DFT results

## Ba₃Si₄Se (Pnma, orthorhombic), gap: HSE06, wavelength: 589, thickness: 500
DFT-r2SCAN results
calculated EP at the smallest direct gap: 0.10 eV

## Na₂Li₂Sr₂CaSi₂N₆ (Cm, monoclinic), gap: HSE06, wavelength: 589, thickness: 500
DFT-r2SCAN results
calculated EP at the smallest direct gap: 0.44 eV

## Mg₇HfSn₇GeF₄₈ (R3, rhombohedral), gap: HSE06, wavelength: 589, thickness: 500
DFT-r2SCAN results
calculated EP at the smallest direct gap: 0.00 eV